First-principles data

When Zn2TiTe4 in P21/m is calculated with r²SCAN+rVV10, the mass per unit volume is 5.89 g/cm³, the energy above the convex hull of competing phases is 60 meV/atom, the cohesion energy is 3.22 eV/atom and the total density of states (TDOS) at EF is 0.14 per eV per atom. When BaSnN2 in #129 is calculated with r2SCAN, the mass per unit volume is 6.59 g/cm³ and the cohesion energy is 4.08 eV/atom. We ran r²SCAN+U+rVV10 on CuSeO4 in #62 and found that its mass per unit volume is 4.73 g/cm³ and its energy above the convex hull of competing phases is -58 meV/atom. We ran r²SCAN+rVV10 on YInHfTe5 in #6 and found that its mass per unit volume is 6.13 g/cm³, its energy above the convex hull of competing phases is 56 meV/atom and its cohesion energy is 4.24 eV/atom. When GaNb3N6 in #22 is calculated with r2SCAN, the mass per unit volume is 6.55 g/cm³, the energy above the convex hull of competing phases is 311 meV/atom, the cohesion energy is 5.77 eV/atom and the total density of states (TDOS) at EF is 0.16 per eV per atom. When NbMn4P5 in #187 is calculated with r2SCAN, the mass per unit volume is 5.32 g/cm³, the energy above the convex hull of competing phases is -4 meV/atom, the cohesion energy is 4.30 eV/atom and the total density of states (TDOS) at EF is 0.36 per eV per atom. When MgTiB2O6 in #15 is calculated with r²SCAN+U, the mass per unit volume is 3.54 g/cm³. When LiMnOs3 in #2 is calculated with r2SCAN, the mass per unit volume is 14.14 g/cm³, the energy above the convex hull of competing phases is 40 meV/atom, the cohesion energy is 5.84 eV/atom and the total density of states (TDOS) at EF is 0.54 per eV per atom. We ran r2SCAN on Cu5Si2 in #12 and found that its mass per unit volume is 7.39 g/cm³, its energy above the convex hull of competing phases is 27 meV/atom, its cohesion energy is 4.16 eV/atom and its total density of states (TDOS) at EF is 0.27 per eV per atom. When Nb4Mn3Be6 in #166 is calculated with r2SCAN, the mass per unit volume is 6.07 g/cm³, the cohesion energy is 4.59 eV/atom and the total density of states (TDOS) at EF is 0.532 per eV per atom. We ran r2SCAN on YCu3O6 in #206 and found that its mass per unit volume is 5.46 g/cm³, its energy above the convex hull of competing phases is 242 meV/atom and its cohesion energy is 4.54 eV/atom. We ran r2SCAN on ScGa5As in #14 and found that its mass per unit volume is 5.65 g/cm³, its energy above the convex hull of competing phases is 70 meV/atom, its cohesion energy is 3.40 eV/atom and its total density of states (TDOS) at EF is 0.17 per eV per atom. When TiRu2O6 in #58 is calculated with r²SCAN+U, the mass per unit volume is 6.04 g/cm³. We ran r²SCAN+rVV10 on La2FeTe4 in #2 and found that its mass per unit volume is 5.95 g/cm³, its energy above the convex hull of competing phases is 156 meV/atom and its cohesion energy is 4.59 eV/atom. We ran r2SCAN on NbWCo2 in #160 and found that its mass per unit volume is 12.12 g/cm³, its energy above the convex hull of competing phases is 74 meV/atom, its cohesion energy is 5.96 eV/atom and its total density of states (TDOS) at EF is 0.80 per eV per atom. When BiCu4O3 in #14 is calculated with r²SCAN+rVV10, the mass per unit volume is 8.06 g/cm³, the energy above the convex hull of competing phases is 82 meV/atom and the cohesion energy is 4.10 eV/atom.